tungsten mononitride contact to gallium phosphide (100) | r2SCAN | interfacial energy -0.86 J/m²
ZrVSi contact to gallium phosphide (100) | r²SCAN with HSE06 band edges (remark: this method failed its lab check) | φ$_{Bn}$ 0.87 eV | φ$_{Bp}$ 1.36 eV
amorphous SiO$_2$/largely crystalline HfO$_2$ with a layer of Pr oxide at 3.6×10¹⁴ cations/cm² | r²SCAN with HSE06's opening (remark: a learned potential made the glass; this method failed its lab check; 4f levels left out) | computed band gap E$_g$ of the slab 5.024 eV
nickel disilicide contact to Ga$_2$AsP(001) | r2SCAN | interfacial energy 0.39 J/m²
YSn$_3$ contact to gallium nitride (000$\bar{1}$) | r2SCAN | interfacial energy 1.24 J/m²
vertical BiClTe/phosphorene heterostructure of monolayers | r²SCAN+rVV10 | interlayer adhesion energy 15.13 meV/Å² | interlayer spacing 3.544 angstrom | interface dipole -0.072 eV
P4/mmm FePt(101) on P21/c La2SiO5(010) | r²SCAN+rVV10 with HSE06 band edges (remark: this method failed a lab check: a barrier's change between two metals on one substrate) | φ$_{Bn}$ 2.78 eV | φ$_{Bp}$ 3.46 eV
calcium molybdate (001) (I4$_1$/a)/HZO(001) (P2$_1$) [ferroelectric hafnia (100)] heterojunction | r²SCAN+rVV10 with HSE06 band edges | barrier height for holes going from CaMoO$_4$ to HfZrO$_4$ -0.62 eV | barrier height for electrons going from HfZrO$_4$ to CaMoO$_4$ -1.52 eV
niobium carbide (100)/ML molybdenum disulfide contact | r²SCAN+rVV10 with HSE06 band edges (remark: this method failed a lab check: a barrier's change between two contacts, against spectra) | φ$_{Bn}$ 0.199 eV | φ$_{Bp}$ 1.878 eV
strontium pyroniobate (010) (Cmc2$_1$) grown on zinc silicon arsenide (110) (I$\bar{4}$2d) | r²SCAN+rVV10 | work of separation W$_{sep}$ 1.01 J/m² | shortest nearest-neighbour distance across the interface 1.73 angstrom | interface dipole -1.48 eV
crystalline Ni$_3$Pt in contact with alumina | r2SCAN (remark: a learned potential made the glass; this method failed its lab check) | effective metal work function 4.811 eV
film of Y$_3$Ge$_5$(011) (Fdd2) on chromium nitride (100) (Fm$\bar{3}$m) | r²SCAN+rVV10 with HSE06 band edges (remark: this method failed a lab check: a barrier's change between two metals on one substrate) | φ$_{Bn}$ 0.38 eV | φ$_{Bp}$ 1.24 eV
Fm-3m Cs2ZrCl6(110) on P42/mnm GeO2(100) | r²SCAN+rVV10 | work of separation W$_{sep}$ 0.12 J/m² | shortest nearest-neighbour distance across the interface 3.11 angstrom | interface dipole -0.01 eV
Im-3m Ta(110) on R-3 CaSnO3(10-14) | r²SCAN+rVV10 with HSE06 band edges (remark: this method failed a lab check: a barrier's change between two metals on one substrate) | φ$_{Bn}$ 0.82 eV | φ$_{Bp}$ 3.98 eV
Nb$_3$S$_4$(10$\bar{1}$0) (P6$_3$/m) grown on strontium zirconate (110) (Pm$\bar{3}$m) | r²SCAN+rVV10 | shortest nearest-neighbour distance across the interface 1.93 angstrom | interface dipole 0.37 eV
Si→C substitution at the Sc$_3$Si$_5$(11$\bar{2}$0)/Si(001) junction interface, 1.12×10¹⁴ cm⁻² | HSE06 (remark: another sort of site lies lower; an idealized interface; the same calculation in r2SCAN failed its lab check) | E$_{seg}$ (from bulk Si) -0.61 eV | segregation energy E$_{seg}$ from the Sc$_3$Si$_5$ interior -1.11 eV | partitioning energy (bulk Sc$_3$Si$_5$ minus bulk Si) 0.51 eV | ΔΦ$_{Bn}$ (doped − undoped) 0.10 eV
platinum monogermanide contact to SiGe(110) | r2SCAN | interfacial energy 0.38 J/m²
InGaSb$_2$(100) (P$\bar{4}$m2) [zincblende (110)] grown on alumina(100) (C2/m) | r²SCAN+rVV10 | work of separation W$_{sep}$ 0.24 J/m² | shortest nearest-neighbour distance across the interface 3.21 angstrom | interface dipole 0.06 eV
I4/mcm TlInSe2(100) on R-3m SrUO4(01-12) | r²SCAN+rVV10 with HSE06 band edges | barrier height for holes going from TlInSe$_2$ to SrUO$_4$ 2.07 eV
film of LaRh(010) (Cmcm) on zinc germanium arsenide (100) (I$\bar{4}$2d) | r²SCAN+rVV10 with HSE06 band edges (remark: this method failed a lab check: a barrier's change between two metals on one substrate) | φ$_{Bn}$ 0.32 eV | φ$_{Bp}$ 0.70 eV
ScAg contact to germanium(100) | r²SCAN with HSE06 band edges (remark: this method failed its lab check) | φ$_{Bn}$ 0.25 eV | φ$_{Bp}$ 0.41 eV
ZrAg on α-Ga2O3(0001) | r2SCAN | interfacial energy -4.21 J/m²
Pd$_5$In$_3$ contact to zinc oxide (0001) | r2SCAN | interfacial energy 0.92 J/m²
P-4m2 InGaAs2(100) [zincblende (110)] on P-4m2 AlInP2(112) [zincblende (110)], fit 4 | HSE06 (remark: not checked against measurements) | barrier height for holes going from InGaAs$_2$ to AlInP$_2$ 0.77 eV | barrier height for electrons going from AlInP$_2$ to InGaAs$_2$ -0.82 eV